DFT results

Compound & Space group & System & Method & Remark & ΔE$_{sub}$ [eV] \\
\hline
Si2CGe & R3m & N substituting for C (site 2 of 2), 1 in 8 & LDA & doubtful: it includes the strain energy of another functional's geometry & -0.76 \\
rock-salt SrTe & Fm-3m & Ba substituting for Sr, 1 in 16 & AM05 & doubtful: it includes the strain energy of another functional's geometry & -0.05 \\
NbWSe2Te2 & P3m1 & Mo substituting for W, 1 in 4 & PBE+D3(BJ) & - & -0.52 \\
HfZrO$_4$ (hafnium zirconate) & Cmmm & Bi at the Zr position (Bi$_\text{Zr}$), substituted fraction x = 1/4 & PBE & doubtful: it includes the strain energy of another functional's geometry & 8.02 \\
CuAu-ordered AlGaN$_2$ & - & Ge at the N position (Ge$_\text{N}$), substituted fraction x = 1/16 & LDA & - & 7.17 \\
4H-SnS2 & P63mc & Cl substituting for S (site 2 of 2), 1 in 16 & optB88-vdW & doubtful: it includes the strain energy of another functional's geometry & -0.56 \\
Ti$_2$CN & P4/mmm & P at the C position (P$_\text{C}$), substituted fraction x = 1/8 & PBEsol & - & 1.83 \\
trigonal Se & P3221 & S substituting for Se, 1 in 27 & PET-OMat-S+D3(BJ) (machine-learned potential) & - & 0.00 \\
Nb$_2$WMoS$_8$ & Pmm2 & Ta at the Nb position (Ta$_\text{Nb}$) (site 2 of 2), substituted fraction x = 1/4 & LDA & doubtful: it includes the strain energy of another functional's geometry & 0.04 \\
GeSi$_5$N$_8$ & Pm & O at the N position (O$_\text{N}$) (site 6 of 8), substituted fraction x = 1/16 & LDA & doubtful: it includes the strain energy of another functional's geometry & 1.14 \\
NbTe$_2$ (niobium(IV) telluride) & - & Ta at the Nb position (Ta$_\text{Nb}$) in a sheet, substituted fraction x = 1/12 & PET-OMAD-S (machine-learned potential) & - & 0.28 \\
SiGe & Imm2 & Sb at the Ge position (Sb$_\text{Ge}$), substituted fraction x = 1/16 & PET-OMAD-S (machine-learned potential) & - & 0.67 \\